Calculated properties

formula & space group & functional & density of states within about 0.2 eV of the Fermi level [states/eV per atom] \\
\hline
CuCdAlO$_3$ & Cm, No. 8 & optB88-vdW & 0.269 \\
YTi2Ru3 & P4/mmm & r2SCAN & 0.346 \\